* monolayer CdI2 stacked on monolayer HfSSe: HSE06 with r2SCAN's spin-orbit shift calculated band gap Eg of HfSSe 1.41 eV, calculated band gap Eg of CdI2 3.12 eV
* P63/mmc Sm(0001) on Cmcm YBO3(100): r2SCAN+rVV10 (remark: this method failed a lab check: work of separation) work of separation W_sep 1.63 J/m2
* HfRu(100) [Pm-3m]/AgCu2PS4(110) [Pmn2_1]: r2SCAN+rVV10 (remark: this method failed a lab check: work of separation) work of separation W_sep 3.02 J/m2
* Pm-3m TlBr(110) on I-42d CuGaSe2(110): r2SCAN+rVV10 with HSE06 band edges ΔEv (TlBr relative to CuGaSe2) -1.14 eV, ΔEc (TlBr relative to CuGaSe2) -0.653 eV
* TaRu(101) [P4/mmm]/TaSi2(10-11) [P6_422]: r2SCAN+rVV10 work of separation W_sep 4.27 J/m2, smallest cross-interface atomic separation 2.36 angstrom, work function of TaRu minus that of TaSi2 -0.0877 eV
* Zn(0001) on Hf-ended SrHfO3(101) (orthorhombic perovskite structure): r2SCAN+rVV10 with HSE06 band edges barrier height ΦBn 2.53 eV
* AlAsO4(0001) [P3_121]/SiO2(101) [I-42d]: r2SCAN+rVV10 smallest cross-interface atomic separation 1.66 angstrom
* CuZn(110) on top of Y2O3(110) (bixbyite type): r2SCAN+rVV10 interface distance d_int 2.29 angstrom
* P4/nmm ZrSiS(001) on Pnna GeAsSe(001), fit 2: r2SCAN+rVV10 with HSE06 band edges (remark: this method failed a lab check: a barrier's change between two metals on one substrate) barrier height ΦBn 1.04 eV, barrier height ΦBp 1.24 eV
* niobium selenide (Nb5Se4) (space group I4/m): r²SCAN E_f -0.80 eV/atom
* monolayer ZnPS3 stacked on monolayer MoSeTe: r2SCAN+rVV10 with HSE06 band edges (remark: this method failed a lab check: barrier for holes) ΔEv (MoSeTe relative to ZnPS3) 1.82 eV
* Mo2N(001) [I4_1/amd]/AgAlSe2(101) [I-42d] interface: r2SCAN+rVV10 with HSE06 band edges (remark: this method failed a lab check: a barrier's change between two metals on one substrate) barrier height ΦBn 0.679 eV, barrier height ΦBp 1.63 eV